DFT results

| Compound | Symmetry | System | Theory | Remark | Result |
|---|---|---|---|---|---|
| *CH$_3$C(CH$_2$)NC → *CH$_2$C(CH$_2$)NC + *H on the Ni/Si-terminated NiSi(111) facet | - | - | harmonic transition-state theory on RPBE//rev-vdW-DF2 | the surface itself rearranges; the barrier may be far too high, as the path may not begin at the reactant's lowest pose | log₁₀ of the forward rate constant k$_f$ (s⁻¹) at 200 °C 0.2; log₁₀ of the forward rate constant k$_f$ (s⁻¹) at 300 °C 2.5; log₁₀ of the forward rate constant k$_f$ (s⁻¹) at 400 °C 4.1 |
| intermediate of the gas-phase ligand exchange WOCl4 + Al(N(CH3)2)3 → WO(N(CH3)2)Cl3 + Al(N(CH3)2)2Cl | - | spin multiplicity 1, containing both the breaking and the forming bonds | ωB97X-V | - | Hirshfeld partial charge summed over the first reactant's atoms 0.02 e |
| EI fragmentation IrCl₃(NH₂) + e⁻ → [NH₂]⁺ + IrCl₃ + 2e⁻ (gas phase) | - | - | CCSD(T)//ωB97X-D3(BJ) | not checked against measurements | 0 K thermochemical threshold energy 13.78 eV |
| a-Si:H with 10 at.% H (H$_{12}$Si$_{108}$ model) | - | one NH3 molecule, in one cell's bottleneck (nearest atom of the empty glass 1.72 Å from its center), at the TS, where the tightest contact is H···H at 1.70 Å | r²SCAN+rVV10 | a learned potential made the glass; for the intact gas, which may also react with the glass; what the saddle joins is unconfirmed; a lower path may be missing; the top is approximate, as no saddle converged | rigid-host harmonic frequency ω of guest mode 7 (in descending order of frequency) 480 1/cm; rigid-host harmonic frequency ω of guest mode 8 (in descending order of frequency) 370 1/cm; rigid-host harmonic frequency ω of guest mode 9 (in descending order of frequency) 330 1/cm; rigid-host harmonic frequency ω of guest mode 10 (in descending order of frequency) 240 1/cm; rigid-host harmonic frequency ω of guest mode 11 (in descending order of frequency) 190 1/cm |
| rhodium aluminide | Pm$\bar{3}$m, No. 221 | freestanding [111]-oriented nanowire, 1.33 nm in diameter,, 54 atoms per unit cell, composition Al$_{27}$Rh$_{27}$ | PBEsol on rescaled r²SCAN geometries | this method missed its lab check on elements' work functions | electron work function 4.69 eV |
| free-standing defect-free graphene with one Co adatom, at 2% biaxial tensile strain | - | - | HSE06+rVV10 on r²SCAN+rVV10 geometries | the same calculation in r2SCAN+rVV10 missed its lab check | adsorption energy at the most stable site, relative to the isolated atom (positive = bound) 0.43 eV; transition-state energy for penetration relative to the free atom 6.83 eV |
| GaSb model cluster Ga(OH)$_2$(H$_2$O)-SbH$_2$ at the first transition state of its gallium–antimony bond cleavage by HCl in aqueous medium | - | 3 further explicit waters, etchant at 1 mol/L, its parts already together, a path on which the metal first binds the new group; at this point: Ga-Cl forms | B3LYP-D4/C-PCM | - | Ga-Sb bond distance (bond to the leaving group) 2.611 Å; absolute value of the imaginary frequency 46 1/cm; d(Ga–Cl) of the forming bond 3.104 Å; ∠(incoming group···central atom–leaving group) 89 ° |
| otherwise H-terminated Si(001)-(2×1) with rebonded SB steps | - | reaction Si2H6(g) → Si2H5* + H* (dissociative adsorption) at two neighbouring rebonded atoms at a step's foot (bare Ge and bare Ge), 4.73 nm² simulation cell | RPBE//r²SCAN+rVV10 | r2SCAN+rVV10 missed its lab check on barriers | activation energy with respect to the adsorbed reactant 0.18 eV; ΔE‡ measured from the infinitely separated reactants 0.26 eV; activation energy for the back reaction 1.63 eV; ΔE‡_overall, largest rise from any state to a subsequent one 0.26 eV |